* rutile VO2 [P42/mnm, #136], at 10 GPa: WC net magnetic moment μ 0.3 μ_B/atom
* AgMnO2 [C2/m, #12], +2% biaxial strain in the (100) plane, other dimensions held: optB86b-vdW+SOC (remark: not the ground state) net magnetic moment μ 1.0 μ_B/atom
* Co4N [Pm-3m]: r²SCAN+SOC net magnetic moment μ 1.3 μ_B/atom
* defect chalcopyrite MnGa2Se4: r²SCANh net magnetic moment μ 0.7 μ_B/atom
* MnAu2Ga [Fm-3m], -1.2% uniaxial strain along [110]: HISS net magnetic moment μ 1.1 μ_B/atom
* LaEuPo2 [P4/mmm, #123], +0.75% shear strain between [001] and [100]: DFT (r2SCAN) net magnetic moment μ 1.8 μ_B/atom
* Co3PtMn4 [Im-3m, #229]: DFT (LDA) net magnetic moment μ 2.1 μ_B/atom
* Nb3CrC4 [Pm-3m, #221]: rSCAN net magnetic moment μ 0.3 μ_B/atom
* VFe3 [Pm-3m, #221]: r²SCAN+SOC (remark: doubtful) net magnetic moment μ 1.2 μ_B/atom
* MgTaCo2 [P4/mmm, #123], +0.8% biaxial strain in the (001) plane: r²SCAN+rVV10 net magnetic moment μ 0.3 μ_B/atom
* FePd2Pt [Fmmm, #69]: DFT (r2SCAN) net magnetic moment μ 1.1 μ_B/atom
* L12 MnNi3 [Pm-3m, #221], +2% uniaxial strain along [001], other dimensions held: hybrid DFT (HSE06) net magnetic moment μ 1.5 μ_B/atom [experiment: unstrained MnNi3 (Cu3Au type, Pm-3m): saturation moment per atom = 1.1 μB (0 K, ordered state)]